Nb4Se3S5 (space group Cm) / HSE12 (remark: doubtful: it includes the strain energy of another functional's geometry) / energy relative to the composition-weighted average of NbSe2 and NbS2 in their P-3m1 forms: -1.897 meV/atom